Simulation summary

Calculations on NaPdH in P4/mmm with DFT-PBEsol yield a ρ_calc of 5.35 g/cm^3 and a density of states at the Fermi level of 0.16 per eV per atom.
With optB86b-vdW, we obtain for indium telluride chloride (InTeCl) in Pm a ρ_calc of 4.67 g/cm^3 and an E_compound − E_competing phases of 30 meV/atom.
Calculations on Mg4Zn3 in P6/mmm with DFT (r2SCAN) yield a ρ_calc of 3.80 g/cm^3, an E_compound − E_competing phases of 33 meV/atom, a cohesive energy Ec of 1.68 eV/atom and a density of states at the Fermi level of 0.32 per eV per atom.
With DFT (r2SCAN), we obtain for ZB indium phosphide a ρ_calc of 4.70 g/cm^3, an E_compound − E_competing phases of -279 meV/atom and a cohesive energy Ec of 3.27 eV/atom. Experimentally, it has a density of 4.8 g/cm³ (zincblende) and a cohesive energy of 3.48 eV per atom.
With r2SCAN+rVV10, we obtain for Sb2TeSe2 in P-3m1 a ρ_calc of 5.96 g/cm^3, an E_compound − E_competing phases of 52 meV/atom and a cohesive energy Ec of 2.89 eV/atom.
With DFT (r2SCAN), we obtain for Li2Ba2CeO5 in C2/m a ρ_calc of 5.61 g/cm^3, an E_compound − E_competing phases of 1 meV/atom and a cohesive energy Ec of 5.41 eV/atom.
With DFT (r2SCAN), we obtain for NaNbWO6 in Cm (treated as non-magnetic) a ρ_calc of 5.35 g/cm^3 and a cohesive energy Ec of 6.14 eV/atom.
With DFT (r2SCAN), we obtain for Li2MgSi in R-3m a ρ_calc of 1.64 g/cm^3, an E_compound − E_competing phases of 130 meV/atom, a cohesive energy Ec of 2.53 eV/atom and a density of states at the Fermi level of 0.20 per eV per atom.
Calculations on BaPt3Ge in P4mm with DFT (r2SCAN) yield a ρ_calc of 12.97 g/cm^3, a cohesive energy Ec of 5.36 eV/atom and a density of states at the Fermi level of 0.20 per eV per atom.
With DFT (r2SCAN), we obtain for AlB2-type lutetium diboride in P6/mmm a ρ_calc of 9.72 g/cm^3, an E_compound − E_competing phases of -158 meV/atom, a cohesive energy Ec of 6.30 eV/atom and a density of states at the Fermi level of 0.26 per eV per atom. Measurements on it find a density of 9.76 g/cm³ (hexagonal).
Calculations on lead metavanadate (PbV2O6) in C2/m with DFT (r2SCAN) yield a ρ_calc of 4.90 g/cm^3, an E_compound − E_competing phases of 16 meV/atom and a cohesive energy Ec of 5.53 eV/atom. In experiments on PbV2O6 (Pnma), the density is 5.88 g/cm³.
Calculations on La2Si4CN6 in Pnma with r2SCAN+rVV10 yield a ρ_calc of 5.04 g/cm^3, an E_compound − E_competing phases of -14 meV/atom and a cohesive energy Ec of 6.36 eV/atom.
Calculations on LiCaCd in Pnma with DFT-PBEsol yield a ρ_calc of 3.56 g/cm^3 and a density of states at the Fermi level of 0.71 per eV per atom.
Calculations on cesium lead carbonate fluoride (CsPb(CO3)F) in P-6m2 with DFT (r2SCAN) yield a ρ_calc of 5.50 g/cm^3, an E_compound − E_competing phases of -22 meV/atom and a cohesive energy Ec of 4.86 eV/atom.
With r2SCAN+D3, we obtain for NbAs2S2 in P3m1 a ρ_calc of 4.97 g/cm^3, an E_compound − E_competing phases of 16 meV/atom and a density of states at the Fermi level of 0.61 per eV per atom.
Calculations on HgGeSe3 in C2221 with r2SCAN+rVV10 yield a ρ_calc of 6.14 g/cm^3, an E_compound − E_competing phases of 21 meV/atom and a cohesive energy Ec of 2.85 eV/atom.
Calculations on Ti2HgC in P63/mmc with DFT (r2SCAN) yield a ρ_calc of 8.70 g/cm^3, an E_compound − E_competing phases of -18 meV/atom, a cohesive energy Ec of 5.04 eV/atom and a density of states at the Fermi level of 0.43 per eV per atom.
Calculations on AgScS2 in P63mc with r2SCAN+rVV10 yield a ρ_calc of 4.72 g/cm^3, an E_compound − E_competing phases of 13 meV/atom and a cohesive energy Ec of 4.81 eV/atom.
With r2SCAN+rVV10, we obtain for gamma-PdCl2 in P21/c a ρ_calc of 4.53 g/cm^3 and a cohesive energy Ec of 3.07 eV/atom. As measured, PdCl2 (phase not stated) has a cohesive energy of 2.83 eV per atom (heats of formation). As measured, PdCl2 (rhombic, Pnnm) has a density of 4 g/cm³.
Calculations on KTlCu2O2 in Imm2 with DFT (r2SCAN) yield a ρ_calc of 5.91 g/cm^3, an E_compound − E_competing phases of 2 meV/atom and a cohesive energy Ec of 3.58 eV/atom.
Calculations on Cu3TaTeSe3 in R3m with DFT (r2SCAN) yield a ρ_calc of 6.45 g/cm^3, an E_compound − E_competing phases of -1 meV/atom and a cohesive energy Ec of 4.22 eV/atom.
With DFT (r2SCAN), we obtain for AuCu3-type ScPd3 a ρ_calc of 9.64 g/cm^3, an E_compound − E_competing phases of -56 meV/atom, a cohesive energy Ec of 4.95 eV/atom and a density of states at the Fermi level of 0.59 per eV per atom.
With r2SCAN+rVV10, we obtain for pertechnetyl fluoride (TcO3F) in P21/c a ρ_calc of 3.56 g/cm^3, an E_compound − E_competing phases of 21 meV/atom and a cohesive energy Ec of 4.81 eV/atom.
With DFT (r2SCAN), we obtain for LiSc2RuC4 in Immm a ρ_calc of 4.57 g/cm^3, a cohesive energy Ec of 6.08 eV/atom and a density of states at the Fermi level of 0.46 per eV per atom.